Computed values

Formula & Case & Method & Remark & Result \\
\hline
cleavage of the Si–Br bond in Si(SiH$_{3}$)$_{3}$–Br (a cluster model of halogen-etched silicon) by H$_{3}$PO$_{4}$ in aqueous solution & 1 M etchant, 3 more waters treated explicitly, associative channel & ωB97M-V/SMD//B3LYP-D4 & this method missed its lab check; rough, as its top isn't a saddle & gas-phase electronic part of the Gibbs energy barrier at 25 °C 140.2 kJ/mol; continuum solvation part of the Gibbs energy barrier at 25 °C -148.1 kJ/mol; zero-point part of the Gibbs energy barrier at 25 °C 3.0 kJ/mol; thermal enthalpy part of the Gibbs energy barrier at 25 °C -1.3 kJ/mol; entropic (-TΔS) part of the Gibbs energy barrier at 25 °C 55.8 kJ/mol \\
amorphous SiO$_{2}$ with 4.1×10¹⁴ OH/cm² & reaction O-H* + (O)2ZrCl2* → (O)3ZrCl* + HCl (later ligand exchange; following O-H* + ZrCl4 → O-ZrCl3* + HCl and then O-H* + O-ZrCl3* → (O)2ZrCl2* + HCl; the grafted Zr is bonded to two O and one OH of the surface), 1.45 nm² supercell & ωB97M-V//r2SCAN+rVV10 with a CCSD(T) cluster correction & r2SCAN+rVV10 missed its lab check on barriers; one patch of a glass that a learned potential made & activation barrier 0.91 eV; reverse barrier (from the adsorbed products) 0.19 eV; overall barrier (largest rise from any state to a later one, desorption included) 1.22 eV \\
TiCl4 adsorbed on bare Cu2O(111) & coverage 0.81 per nm², intact & r2SCAN+rVV10 & distant slab atoms move, so it may depend on the cell's size; the surface is metastable, as it has a lower form & deformation energy of the surface 1.33 eV; deformation energy of the adsorbate 1.68 eV; interaction energy of the deformed adsorbate and surface -6.09 eV; nonlocal dispersion term of the adsorption energy -0.52 eV; zero-point energy change on adsorption 0.02 eV; highest harmonic wavenumber of the adsorbate 552 cm-1 \\
oxygen vacancy with incorporated hydrogen near the interface between amorphous Al$_{2}$O$_{3}$ and the amorphous In$_{3}$GaZn$_{2}$O$_{8}$ beneath it & 1.3 Å into the a-In$_{3}$GaZn$_{2}$O$_{8}$ from interface 1 & HISS & one site in one model; a nearby site is lower; a lower state of another sort isn't counted; a lower structure may be missing; the passivant doesn't stay bonded at the defect; includes a wider rearrangement of the stack; not checked against measurements & passivation reaction energy (negative if exothermic) exchanging atoms with H2 molecules (Fermi level at mid-gap of amorphous In3GaZn2O8) -2.20 eV \\
elementary step MoCl$_{4}$* + * → MoCl$_{3}$* + Cl* on Mo$_{3}$Si(110) with Si termination & - & rev-vdW-DF2 & it probably has a faster way to split & Mo-Cl distance in the transition state (breaking bond) 2.88 Å; magnitude of the transition state's imaginary frequency (rigid slab) 43 cm-1; net Bader charge on the adsorbate in the transition state -1.46 e; zero-point correction to the forward barrier -0.01 eV \\
the reaction cyclo[CCCHCHCHCH]* → CHCHCHCHCC* on Mo(111) & - & r2SCAN+rVV10//rev-vdW-DF2 & the same calculation in rev-vdW-DF2 missed its lab check & activation barrier from the adsorbed reactant 0.61 eV \\
reaction Al(CH3CH(CH2)CH3)* + H* → Al* + CH3CH(CH3)CH3* on Al-terminated RuAl(100) & - & harmonic transition-state theory on rev-vdW-DF2 & this method missed its lab check on barriers; a lower minimum lies just before the saddle & log10 of the forward rate constant in s⁻¹ (200 °C, per site at unit coverages) -0.9; log10 of the forward rate constant in s⁻¹ (300 °C, per site at unit coverages) 1.6; log10 of the forward rate constant in s⁻¹ (400 °C, per site at unit coverages) 3.4 \\
Rh(CH$_{2}$CHCH$_{2}$)$_{3}$* → Rh(CH$_{2}$CHCH$_{2}$)$_{2}$(CH$_{2}$CHCH)* + H* on Rh(111) precovered with 5.1 O/nm² & supercell area of 1.57 nm² & optB88-vdW//rev-vdW-DF2 & the same calculation in rev-vdW-DF2 missed its lab check on clean surfaces' barriers; any barrier to entering the layer is left out & energy of the transition state relative to the gas-phase reactant -0.53 eV \\